Calculated properties

| Compound | Space group | System | Method | Surface formation energy [J m-2] |
|---|---|---|---|---|
| Fe₂Ga₃ (101̄0) | P3̄m1, No. 164 | terminated by a half layer of Ga, with FeGa beneath | r2SCAN | 1.43 |
| La₂RuPd₃Ge₄ (112) | P4̄m2, No. 115 | PdGe-terminated, with La₂RuPdGe₂ beneath | r2SCAN | 1.12 |
| Tm₂Al₃Si₂ (001) | C2/m, No. 12 | terminated by a half layer of Al, with Al and Tm beneath | r2SCAN | 1.22 |
| La₅Si₃O₁₃ (0001) | P6₃/m, No. 176 | La-terminated, with 3 O beneath | r2SCAN | 0.74 |
| Ba₂InMoO₆ (101) | I4/mmm, No. 139 | terminated by a half layer of In, with BaO₃ beneath | r2SCAN+U | 0.67 |
| LiInP2O7 | P21 | (100) surface, ending in O over O | r2SCAN | 0.67 |
| Hf₃NbC₄ (011̄2) | R3̄m, No. 166 | terminated by a half layer of C, with a half layer of Hf, a half layer of C and HfNb beneath | r2SCAN | 3.32 |
| MgZr₂Ti (100) | P4/mmm, No. 123 | terminated by a half layer of MgTi, with 2 Zr beneath | r2SCAN | 1.73 |
| La₆SnBi (101) | P4/mmm, No. 123 | terminated by a half layer of LaBi, with 2 La beneath | r2SCAN | 0.83 |
| Y6MgIn5 | Cmmm | (010) surface, ending in Y2In over In | r2SCAN | 0.95 |
| CuAu-ordered GaAs₀.₅P₀.₅ (112) | P4̄m2, No. 115 | Ga₂AsP-terminated, with Ga₂AsP beneath | r2SCAN | 0.80 |
| Au₄In (001) | C2/m, No. 12 | terminated by a half layer of In, with Au beneath | r2SCAN | 0.87 |
| NiGaGe (110) | F4̄3m, No. 216 | terminated by a half layer of NiGaGe, with NiGaGe beneath | r2SCAN | 1.28 |
| C₁₆H₁₂MnN₂O₄ (112) | P1̄, No. 2 | terminated by H (out of CH), with O (out of OH₂), N, a half layer of C, H, 2 H (out of OH₂), C (out of CH) and C beneath | r2SCAN+rVV10 | 0.34 |
| ScGe3 | Cmcm | (010) surface, ending in 2 Ge over Sc | r2SCAN | 1.32 |
| Zr₃S (010) | Cmcm, No. 63 | S-terminated, with 2 Zr beneath | r2SCAN | 1.39 |
| MgCdTe2 | Pmn21 | (100) surface, ending in MgCdTe2 over MgCdTe2 | r2SCAN+rVV10 | 0.39 |
| SrPt2 | Fd-3m | (100) surface, ending in half a plane of Pt over Sr | r2SCAN | 1.22 |
| Zr₆O₂N (011) | Pnnm, No. 58 | Zr₂O-terminated, with Zr₂N beneath | r2SCAN | 1.73 |
| beta-TeO2 | Pbca | (010) surface, ending in O over Te, O and O | r2SCAN+rVV10 | 0.41 |
| NdHO (201) | P4/nmm, No. 129 | H₃O₃-terminated, with HO beneath | r2SCAN | 0.73 |
| Ta2NiSe5 | Cmcm | (021) surface, ending in Se over Se, Ta, Ni and Se | r2SCAN+rVV10 | 0.36 |
| MnSnF₄ (001) | P1̄, No. 2 | Sn-terminated, with 2 F beneath | r2SCAN+U | 0.16 |
| Zr3ON | R-3 | (0001) surface, ending in O over 3 Zr | r2SCAN | 1.79 |